Computed values

When valence-band holes in CdP4Si2Zn (I-4) is calculated with r2SCAN+SOC, the highest power factor normalised by the relaxation time at 300 K with a Seebeck coefficient of magnitude no less than 100 microvolts per K is 21 ×10¹⁰ W/(m K² s).

We ran r2SCAN+SOC on electrons as charge carriers in Mg2N3Ta (C2/c) and found that its maximum PF/τ at 300 K is 7.9 ×10¹⁰ W/(m K² s), its maximum PF/τ at 600 K is 22 ×10¹⁰ W/(m K² s) and its maximum PF/τ at 900 K is 37 ×10¹⁰ W/(m K² s).

We ran HSE06+SOC on electrons in Hg2ZnS3 (Cmc21) and found that its maximum PF/τ at 300 K is 1.4 ×10¹⁰ W/(m K² s), its maximum PF/τ at 600 K is 3.7 ×10¹⁰ W/(m K² s) and its maximum PF/τ at 900 K is 6.7 ×10¹⁰ W/(m K² s).

We ran HSE06+SOC on valence-band holes in beta-NaFeO2-type GaLiS2 and found that its highest power factor normalised by the relaxation time at 300 K with a Seebeck coefficient of magnitude no less than 100 microvolts per K is 7.4 ×10¹⁰ W/(m K² s).

When electrons as charge carriers in Ba3Hf2O5S2 (I4/mmm) is calculated with HSE06+SOC, the highest power factor normalised by the relaxation time at 600 K with a Seebeck coefficient of magnitude no less than 100 microvolts per K is 21 ×10¹⁰ W/(m K² s).

We ran HSE06+SOC on electrons as charge carriers in InRh3Se2Sn (R-3m) and found that its maximum PF/τ at 300 K is 6.7 ×10¹⁰ W/(m K² s), its maximum PF/τ at 600 K is 20 ×10¹⁰ W/(m K² s) and its maximum PF/τ at 900 K is 24 ×10¹⁰ W/(m K² s).

When electrons in TlCl2 (I41/a) is calculated with HSE06+SOC, the maximum PF/τ at 300 K is 16 ×10¹⁰ W/(m K² s), the maximum PF/τ at 600 K is 27 ×10¹⁰ W/(m K² s) and the maximum PF/τ at 900 K is 29 ×10¹⁰ W/(m K² s).

When electrons as charge carriers in defect chalcopyrite Al2Te4Zn is calculated with r2SCAN+SOC, the maximum PF/τ at 300 K is 11 ×10¹⁰ W/(m K² s), the maximum PF/τ at 600 K is 40 ×10¹⁰ W/(m K² s) and the maximum PF/τ at 900 K is 76 ×10¹⁰ W/(m K² s).

When electrons as charge carriers in AgBaBiTe3 (P2_1/m) is calculated with HSE06+SOC, the maximum PF/τ at 300 K is 6.1 ×10¹⁰ W/(m K² s), the maximum PF/τ at 600 K is 11 ×10¹⁰ W/(m K² s) and the maximum PF/τ at 900 K is 15 ×10¹⁰ W/(m K² s).

We ran HSE06+SOC on valence-band holes in Br3Ru (Pmmn) and found that its maximum PF/τ at 300 K is 13 ×10¹⁰ W/(m K² s), its maximum PF/τ at 600 K is 20 ×10¹⁰ W/(m K² s) and its maximum PF/τ at 900 K is 23 ×10¹⁰ W/(m K² s).

When electrons as charge carriers in BaCuLaSe2Te (Cmcm) is calculated with HSE06+SOC, the maximum PF/τ at 300 K is 3.6 ×10¹⁰ W/(m K² s), the maximum PF/τ at 600 K is 9.8 ×10¹⁰ W/(m K² s) and the maximum PF/τ at 900 K is 17 ×10¹⁰ W/(m K² s).

We ran r2SCAN+SOC on valence-band holes in Ba3Lu4O9 (R3) (remark: The holes are so heavy that they may hop rather than move in bands, which the calculation assumes) and found that its maximum PF/τ at 300 K is 9.4 ×10¹⁰ W/(m K² s), its maximum PF/τ at 600 K is 11 ×10¹⁰ W/(m K² s) and its maximum PF/τ at 900 K is 11 ×10¹⁰ W/(m K² s).